Formula & Space group & Method & Remark & Largest spin moment on one atom [μB] \\
\hline
Co₂Ti & I4₁/amd, no. 141 & DFT (LDA) & doubtful & 0.001 \\